Computed values

AFQMC on cohesion (with the RPA's size correction) predicts that zinc-blende GaAs (space group F-43m) has an auxiliary-field QMC cohesive energy E$_{coh}$ of 3.40 eV per atom and a relative correlation contribution to the cohesive energy of 49 %. Experimentally, it has a cohesive energy of 3.26 eV per atom (bulk 3D crystal).
r²SCAN predicts that orthorhombic Sr$_{4}$CoSbO$_{8}$ (space group Cmmm, orthorhombic) has a largest local moment of 2.91 Bohr magnetons, a magnetic polarization J of 0.00 T and a lowest energy among non-FM spin configurations, referenced to FM of -26 meV per magnetic atom.
r²SCAN predicts that a (110) slab of chalcopyrite ZnSiP$_{2}$ has a surface energy σ of 0.97 J/m2.
r2SCAN+U gives monoclinic Ni$_{2}$V$_{4}$O$_{9}$ (space group Cc, monoclinic) an energy by which the lowest altermagnetic ordering is favored over its best non-AM competitor of -7.8 meV per magnetic atom.
r²SCAN gives a (310) slab of antiperovskite Fe$_{3}$SnC (space group Pm-3m, cubic) a WF of 4.38 eV.
r²SCAN predicts that cubic ZrMo$_{3}$N$_{4}$ (space group Pm-3m, cubic) has a magnetization M of 0.08 μB per atom.
r²SCAN gives orthorhombic Y$_{2}$FeCo$_{2}$ (space group Immm, orthorhombic) a largest local moment of 2.78 Bohr magnetons, a magnetic polarization J of 0.00 T, an absolute value of the spin polarization at E$_{F}$ of 0.00 % and a lowest energy among non-FM spin configurations, referenced to FM of -39 meV per magnetic atom.
r²SCAN predicts that FeCo3Al2 (space group P4/mmm) has a shear elastic modulus of 124 GPa and a Young's modulus of 306 GPa.
r2SCAN+rVV10 gives orthorhombic Rb$_{2}$CuTaSe$_{4}$ (space group Fddd, orthorhombic) a crystal density of 5.00 g/cm³, a decomposition energy ΔE$_{d}$ (compound minus competing phases) of -11 meV/atom and a cohesive energy per atom of 4.22 eV per atom.
r²SCAN gives Li3Cu13 (space group Im-3m) a formation energy of 0.00 eV per atom.
r²SCAN gives rhombohedral NaCaBr$_{3}$ (space group R-3, rhombohedral) a shear elastic modulus of 9 GPa and a Young's modulus of 23 GPa.
r²SCAN gives a (100) slab of cubic VFeSb (space group F-43m, cubic) a WF of 3.59 eV.